intermetallic PtAg$_4$Au$_3$ (No. 12)
functional: r2SCAN
unscreened free-carrier plasma energy ħω_p: 7.21 eV
minimum unscreened plasma energy over polarizations: 6.74 eV
−ε$_1$/ε$_2$ at 633 nm: 1.1
solar absorptance of an opaque sample: 26 %
visible transmittance T$_{vis}$ at a film thickness of 10 nm: 39 %
width of the hyperbolic region: 0.00 eV

Cs2UNp2S6 (C2/m)
functional: r²SCAN+rVV10 shifted to the HSE06 gap
n (λ = 589 nm, E at 3° to b): 2.37
index of refraction at 589 nm for light polarized perpendicular to the ab-plane: 2.13
refractive index for 589 nm light polarised at an angle of 4° to the a-axis: 2.87

ordered BaMg$_{0.5}$Zn$_{0.5}$Sb$_2$ (No. 119)
functional: r²SCAN+rVV10
V$_{zz}$(Ba): -0.70 ×10²¹ V/m²
η of the EFG at Ba: 0.94
unsigned quadrupole coupling constant (QCC) of Ba: 3.98 MHz
highest nuclear quadrupole resonance frequency of barium: 2.26 MHz
V$_{zz}$(Mg): -0.38 ×10²¹ V/m²
η of the EFG at Mg: 0.00

Y(SeO$_3$)F (No. 11)
functional: r2SCAN
V$_{zz}$(Y): 0.87 ×10²¹ V/m²
η of the EFG at Y: 0.26
V$_{zz}$(Se): -35.5 ×10²¹ V/m²
η of the EFG at Se: 0.16
V$_{zz}$(F): 3.45 ×10²¹ V/m²
η of the EFG at F: 0.27

YPt5Ge (P4/mmm)
functional: r2SCAN
CIELAB lightness L*: 81
CIELAB a* (+ red, − green): -1
color parameter b*: -3
CIELAB chroma C*: 3

magnesium rhodium arsenide Mg$_5$Rh$_6$As (No. 71)
functional: r2SCAN
number of electrons in occupied 4d states per Rh atom: 8.7
centroid of the occupied Rh 4d PDOS (E$_F$ = 0): -2.15 eV
number of electrons in occupied 4s states per As atom: 1.6
centroid of the occupied As 4s PDOS (E$_F$ = 0): -12.39 eV
number of electrons in occupied 4p states per As atom: 3.5
centroid of the occupied As 4p PDOS (E$_F$ = 0): -5.06 eV

intermetallic Mg$_5$Zn$_3$In$_3$ (No. 1)
functional: r2SCAN
avg. Bader vol. (Mg): 7.5 Å³
avg. Bader vol. (Zn): 30.5 Å³
avg. Bader vol. (In): 32.7 Å³

rhombohedral CeLi₂RbBr₆ (R3̄, #148)
functional: r²SCAN+U
E(VB) − E(VB−1) in the spin channel of the valence-band maximum: 1.48 eV
E$_{VBM}$ − E$_{VBM}$(opposite spin): 1.46 eV

zirconium manganese nitride Zr$_3$MnN (No. 63)
functional: r2SCAN
Drude plasma energy ħΩ_p: 2.55 eV
RMS Fermi velocity: 2.48 ×10⁵ m/s
resistivity–mean free path product (ρλ): 20.4 ×10⁻¹⁶ Ω m²
minimum plasma frequency: 1.73 eV
maximum plasma energy ħω_p: 3.66 eV
resistivity–mean free path product along the best axis: 11.2 ×10⁻¹⁶ Ω m²

intermetallic Ca$_2$Ni$_2$Au (No. 71)
functional: r2SCAN
Drude plasma energy ħΩ_p: 3.84 eV
RMS Fermi velocity: 4.87 ×10⁵ m/s
resistivity–mean free path product (ρλ): 17.1 ×10⁻¹⁶ Ω m²
minimum plasma frequency: 3.48 eV
maximum plasma energy ħω_p: 4.11 eV
resistivity–mean free path product along the best axis: 14.7 ×10⁻¹⁶ Ω m²

hafnium vanadium germanide HfV$_6$Ge$_6$ (No. 191)
functional: r2SCAN
unscreened free-carrier plasma energy ħω_p: 2.45 eV
minimum unscreened plasma energy over polarizations: 2.22 eV
lowest bulk plasmon energy: 19.55 eV
solar absorptance of an opaque sample: 46 %
visible transmittance T$_{vis}$ at a film thickness of 10 nm: 25 %
width of the hyperbolic region: 0.00 eV

cesium rubidium manganese chloride Cs$_3$Rb$_3$MnCl$_8$ (No. 166)
functional: HSE06
computed band gap: 4.74 eV

intermetallic Nb$_3$Mn$_2$Al$_3$ (No. 71)
functional: r2SCAN
bulk modulus: 122 GPa

Sc3CoIr2Sn3 (P-62m)
functional: r2SCAN
d ln M/d ln V: 2.35
bulk modulus −V(∂P/∂V): 134 GPa

strontium gold zinc germanide Sr$_2$Au$_4$ZnGe$_3$ (No. 115)
functional: r2SCAN
Drude plasma energy ħΩ_p: 4.83 eV
RMS Fermi velocity: 6.84 ×10⁵ m/s
resistivity–mean free path product (ρλ): 15.2 ×10⁻¹⁶ Ω m²
minimum plasma frequency: 4.12 eV
maximum plasma energy ħω_p: 5.15 eV
resistivity–mean free path product along the best axis: 13.1 ×10⁻¹⁶ Ω m²

La2Pd4InGe3 (P-4m2)
functional: r2SCAN
elastic stiffness constant C$_{11}$: 159 GPa
elastic stiffness constant C$_{12}$: 66.7 GPa
elastic stiffness constant C$_{13}$: 102 GPa
elastic stiffness constant C$_{33}$: 141 GPa
elastic stiffness constant C$_{44}$: 43.6 GPa
elastic stiffness constant C$_{66}$: 27.1 GPa

ZrIn3 (I4/mmm)
functional: r2SCAN
formation energy per atom: -0.33 eV per atom

NiSb$_2$Se$_4$ (No. 12)
functional: r²SCAN+rVV10
slope of E$_g$ versus pressure: -197 meV/GPa
computed volume deformation potential of the band gap a$_V$: 4.76 eV
computed derivative of the smallest direct gap with respect to ln V: 4.91 eV
d ln M/d ln V: 0.31
bulk modulus −V(∂P/∂V): 24.2 GPa

L21 Cu$_2$MnIn
functional: r2SCAN
remark: metallic, and in good metals electrons carry most of the heat
PBEsol Wiedemann-Franz electronic thermal conductivity κ$_{el}$ at 300 K: 81 W m-1 K-1
bulk modulus divided by modulus of rigidity: 2.99
longitudinal sound velocity: 4.38 km/s
speed of sound (transverse waves): 2.11 km/s
average acoustic velocity: 2.37 km/s
Debye temperature T$_D$: 288 K
κ$_L$,min: 0.80 W m-1 K-1

shandite-type Co$_3$Sn$_2$S$_2$
functional: r2SCAN
Drude plasma energy ħΩ_p: 1.32 eV
RMS Fermi velocity: 2.08 ×10⁵ m/s
resistivity–mean free path product (ρλ): 65.4 ×10⁻¹⁶ Ω m²
minimum plasma frequency: 1.31 eV
maximum plasma energy ħω_p: 1.33 eV
resistivity–mean free path product along the best axis: 64.2 ×10⁻¹⁶ Ω m²

actinium protactinium molybdenum oxide AcPaMo$_2$O$_8$ (No. 82)
functional: r²SCAN+U shifted to the HSE06 gap
refractive index n (λ → ∞): 2.43
electronic contribution to the dielectric constant: 5.91
n(589 nm): 3.09
Δn(λ → ∞): 0.040
birefringence Δn at 589 nm: 0.319
direct-transition absorption onset at α = 1 × 10⁴ cm⁻¹: 2.04 eV

Rb3Zn2CoF9 (P-3m1)
functional: r²SCAN+U
number of electrons in occupied 4p states per Rb atom: 6.0
rubidium 4p band centre (filled states only, valence band top at zero): -8.38 eV
number of electrons in occupied 3d states per Zn atom: 10
zinc 3d band centre (filled states only, valence band top at zero): -4.10 eV
number of electrons in occupied 3d states per Co atom: 7.1
cobalt 3d band centre (filled states only, valence band top at zero): -2.08 eV

intermetallic Er$_2$Au$_2$In (No. 127)
functional: r2SCAN
Au–Au nearest-neighbor distance: 2.87 angstrom
NN Er–Au separation: 2.90 angstrom
NN Au–In separation: 3.09 angstrom

intermetallic CaIrAl$_2$ (No. 63)
functional: r2SCAN
CIELAB lightness L*: 77
CIELAB a* (+ red, − green): 7
color parameter b*: 11
CIELAB chroma C*: 13

intermetallic GdCu$_2$Zn$_3$ (No. 191)
functional: r2SCAN
NN Cu–Zn separation: 2.55 angstrom
NN Gd–Cu separation: 2.97 angstrom

intermetallic YRuSn$_2$ (No. 63)
functional: r2SCAN
worst-axis ρ$_{0λ}$: 38.4 ×10⁻¹⁶ Ω m²

manganese cobalt gallium germanide Mn$_2$Co$_4$GaGe (No. 166)
functional: r2SCAN
CIELAB lightness L*: 74
CIELAB a* (+ red, − green): -2
color parameter b*: -7
CIELAB chroma C*: 7

intermetallic Pd$_{12}$AgAl$_3$ (No. 123)
functional: r2SCAN
mean imaginary part of the interband dielectric function from 800 to 2500 nm: 51

α-K$_2$Hg$_3$Ge$_2$S$_8$
functional: r²SCAN+rVV10
formation energy per atom: -0.66 eV per atom

Hf$_2$ZrNi$_2$Pd$_2$Sb$_4$ (No. 6)
functional: r2SCAN
number of electrons in occupied 4d states per Pd atom: 9.3
centroid of the occupied Pd 4d PDOS (E$_F$ = 0): -3.67 eV
number of electrons in occupied 5s states per Sb atom: 1.5
centroid of the occupied Sb 5s PDOS (E$_F$ = 0): -10.45 eV
number of electrons in occupied 5p states per Sb atom: 3.6
centroid of the occupied Sb 5p PDOS (E$_F$ = 0): -3.90 eV

tungsten oxide WO$_3$ (No. 57)
functional: r2SCAN
number of electrons in occupied 5d states per W atom: 3.0
tungsten 5d band centre (filled states only, valence band top at zero): -4.56 eV
number of electrons in occupied 2p states per O atom: 4.8
oxygen 2p band centre (filled states only, valence band top at zero): -2.90 eV

NaCoIO6 (P312)
functional: r2SCAN
NN Co–O separation: 1.87 angstrom
NN I–O separation: 1.89 angstrom
NN Na–O separation: 2.41 angstrom